Simulation summary

* Ru3Ge4As3 [R-3m]: r²SCAN ΔEf -0.21 eV atom⁻¹
* NbSi2 [C222]: r²SCAN ΔEf -0.50 eV atom⁻¹ [experiment: NbSi2 (P6222): formation enthalpy = -138.2 kJ/mol]
* SmNiO3 [Pnma]: r²SCAN+U ΔEf -2.48 eV atom⁻¹
* ordered BeGe0.5Si3.5O9 [P1]: HSEsol ΔEf -2.83 eV atom⁻¹
* Ni2Sb [P4/nmm]: r²SCAN ΔEf -0.12 eV atom⁻¹
* In4TiSe2S6 [R3m]: r²SCAN+rVV10 ΔEf -0.87 eV atom⁻¹
* Sc2Zr2Tl2C3 [R-3m], no spin: r²SCAN ΔEf -0.74 eV atom⁻¹
* Mg2WO6 [C2/c]: r²SCAN+U ΔEf -2.18 eV atom⁻¹
* K2Ca9Ni6Ru18P24 [P4mm]: r²SCAN ΔEf -0.91 eV atom⁻¹
* Mg3Pt3Ru4Ir2O24 [Immm]: r²SCAN ΔEf -1.25 eV atom⁻¹
* Ni2Pt3 [P4/m]: r²SCAN ΔEf -0.10 eV atom⁻¹
* Gd2TiO5 [Pnma]: r²SCAN ΔEf -3.66 eV atom⁻¹
* BaSn3O4 [P-62c]: r²SCAN ΔEf -1.86 eV atom⁻¹
* Sr3PtSn2O9 [P21/c]: r²SCAN ΔEf -2.21 eV atom⁻¹
* chalcopyrite BeSnP2: r²SCAN+rVV10 ΔEf -0.30 eV atom⁻¹
* TlBi4In7S18 [Pm]: HSE06+D3 ΔEf -0.59 eV atom⁻¹
* NiPt2Cu [R-3m]: r²SCAN ΔEf -0.13 eV atom⁻¹
* Zr4N5 [C2/m]: r²SCAN ΔEf -1.85 eV atom⁻¹
* RhSn10Ge4SbO32 [F222]: HSE06 ΔEf -1.59 eV atom⁻¹
* Cu6Ge5O14(CO4) [P1]: r²SCAN+U ΔEf -1.34 eV atom⁻¹
* Ba15LaAcSn15O48 [P1], no spin: B3LYP ΔEf -2.35 eV atom⁻¹
* CaLaAlHfO6 [Pc]: r²SCAN ΔEf -3.59 eV atom⁻¹
* MgIn30TcSe40S8 [P1]: r²SCAN+rVV10 ΔEf -0.63 eV atom⁻¹
* Pb3V2O8 [R-3m]: r²SCAN ΔEf -2.05 eV atom⁻¹ [experiment: Pb3V2O8 (P21/c): formation enthalpy = -2374 kJ/mol, or -1.893 eV/atom (298 K)]
* Cs4SnSe4 [P-43n]: r²SCAN+rVV10 ΔEf -1.26 eV atom⁻¹
* cubic SrTiO3 [Pm-3m]: r²SCAN+rVV10 ΔEf -3.53 eV atom⁻¹ [experiment: formation enthalpy = -398.9 kcal/mol]
* ordered MnGe0.75Si0.25 [R3]: r²SCAN ΔEf -0.10 eV atom⁻¹
* Zn2Al [P-3m1]: r²SCAN ΔEf 0.02 eV atom⁻¹
* BiRh3Te2 [Cmcm]: r²SCAN+rVV10 ΔEf -0.31 eV atom⁻¹
* Cs2MgS3 [Cc]: r²SCAN+rVV10 ΔEf -1.29 eV atom⁻¹
* Ta2W3Zn [P4/nmm]: r²SCAN ΔEf 0.02 eV atom⁻¹
* Al2Si2O7 [P43212]: r²SCAN ΔEf -2.95 eV atom⁻¹ [experiment: Al2Si2O7 (metakaolinite): formation enthalpy = -792.7 kcal/mol (298 K)]